Calculated properties

1. GeSiO₄ (010) (space group Pc), slab thickness = 21.2 Å: GGA-PBEsol E_vac − E_VBM 8.05 eV
2. barium iron bismuth oxide (Ba₂FeBiO₆) (space group Fm3̄m): HSE06 hybrid DFT (remark: not the ground state) density of states within about 0.2 eV of the Fermi energy 0.105 states/eV per atom, spin polarization near E_F 59.25 %, largest local spin magnetic moment μ_spin 3.288 μB
3. Nb-Fe-Ni-Ga compound NbFeNiGa (space group I4̄m2): mBEEF (remark: doubtful: it includes the strain energy of another functional's geometry) formation energy from the elements -0.26 eV per atom
4. Cu2ZrTe3 (space group C2/m), (001) surface, 21.4 Å film: r2SCAN+D3(BJ) density of states within about 0.2 eV of the Fermi energy 0.065 states/eV per atom
5. WFe3 (space group Pm-3m): DFT-LDA magnetization M 0.00 μB/atom
6. Fe-Co-Ni compound Fe₂CoNi₄ (space group R3m), Al-on-Ni substitution (AlNi) (site 3 of 4), with 25% aluminum: TM density of states within about 0.4 eV of the Fermi energy 0.995 states/eV per atom, spin polarization near E_F -54.16 %, total spin moment m_s of the cell 8.236 μB, largest local spin magnetic moment μ_spin 2.617 μB
7. Zr-Ir-Cu compound ZrIr₂Cu (space group P4/mmm), neutral Zr vacancy (VZr), 32 atoms per supercell: HSE06 hybrid DFT density of states within about 0.4 eV of the Fermi energy 0.626 states/eV per atom
8. Nb-Sn compound NbSn₂ (space group Fddd): r2SCAN meta-GGA Θ_D (elastic) 287.6 K
9. manganese cobalt oxide (Mn₂CoO₆), Fe-on-Mn substitution (FeMn) in a sheet, 1 out of 8: HSE06 hybrid DFT (remark: doubtful: the cell may not be fully relaxed) substitution energy E_sub 1.87 eV
10. cesium rubidium vanadium nitride (CsRbV₂N₄) (space group F4̄3m): HSE06 hybrid DFT V/N 17.5 Å³ per atom
11. silver gold vanadium sulfide (Ag₂AuVS₄) (space group I4̄2m), (100) slab, slab thickness = 5.5 Å: HSE06 hybrid DFT computed smallest valence-to-conduction band gap at the same k-point 2.070 eV
12. La2ZrO5 (space group Cmcm), neutral Li interstitial, 32-atom cell, from the pure elements: GGA-PBEsol E_form 0.18 eV
13. Bi₂SO₆ (001) (space group C2/c), slab thickness = 11.7 Å: HISS computed smallest valence-to-conduction band gap at the same k-point 5.129 eV
14. TiPdNiGa (space group F-43m), neutral Ni-on-Ti antisite, 32-atom cell: GGA-PBEsol density of states within about 0.4 eV of the Fermi energy 0.797 states/eV per atom
15. Ti-Mn-Fe compound TiMnFe₄ (space group F4̄3m), neutral Mn vacancy (VMn), 24 atoms per supercell: TM (remark: doubtful) density of states within about 0.4 eV of the Fermi energy 0.863 states/eV per atom, spin polarization near E_F 13.58 %, total spin moment m_s of the cell 34.99 μB, largest local spin magnetic moment μ_spin 3.310 μB
16. rubidium gallium bismuth hydride (RbGaBiH) (space group P3m1), neutral Ga vacancy (VGa), pure-element reservoirs, 36-atom supercell: DFT-LDA (remark: doubtful: it includes the strain energy of another functional's geometry) E_form 1.47 eV